DFT results

## RbB₆H in Pm3̄m, cubic
DFT (r2SCAN) results
net magnetic moment μ: 0.00 μB per atom

## FeP2O7 in P21
r2SCAN+U results
net magnetic moment μ: 0.00 μB per atom

## InGaSeS₂ in Cmc2₁, orthorhombic
r2SCAN+rVV10 results
net magnetic moment μ: 0.00 μB per atom

## Ba11Gd4O17 in P-1
DFT (r2SCAN) results
net magnetic moment μ: 0.00 μB per atom